First-principles data

Compound & Case & Theory & Remark & Log10 of the rate constant in cm³ molecule⁻¹ s⁻¹ (100 °C, high-pressure limit) & Log10 of the rate constant in cm³ molecule⁻¹ s⁻¹ (200 °C, high-pressure limit) & Log10 of the rate constant in cm³ molecule⁻¹ s⁻¹ (300 °C, high-pressure limit) & Log10 of the rate constant in cm³ molecule⁻¹ s⁻¹ (400 °C, high-pressure limit) \\
\hline
the gas-phase ligand exchange Mo(CH2CHCH2)Cp(CO)2 + AlH3 → MoHCp(CO)2 + AlH2(CH2CHCH2) & - & transition-state theory with Eckart tunneling on PW6B95-D3(BJ)//ωB97X-D3(BJ) & not checked against measurements; one step's saddle wasn't found in DFT; the pair may be trapped as a complex & -23.5 & -20.0 & -18.4 & -17.5 \\
gas-phase silylation reaction CuCl + SiH4 → Cu(SiH3) + HCl & - & transition-state theory with Eckart tunneling on r²SCAN-D4//ωB97X-D3(BJ) & not checked against measurements & -17.4 & -16.2 & -15.3 & -14.7 \\
gas-phase ligand-exchange reaction AlH(CH3)2 + Zn(C2H5)2 → AlH(C2H5)(CH3) + Zn(C2H5)(CH3) & - & transition-state theory with Eckart tunneling on PBE0-D3(BJ)//ωB97X-D3(BJ) & not checked against measurements; part of the path wasn't followed, so the barrier may be higher; overstated, as the saddle lies below the reactants; another path may be far faster & -9.8 & -10.7 & -11.5 & -12.0 \\
gas-phase reaction MoF6 + Si(OH)(NH2)3 → Mo(OSi(NH2)3)F5 + HF & second reactant: a molecular model of a silanol on nitride; surface modeled: silicon nitride & transition-state theory with Eckart tunneling on PBE0-D3(BJ)//ωB97X-D3(BJ) & not checked against measurements & -20.6 & -19.5 & -18.8 & -18.3 \\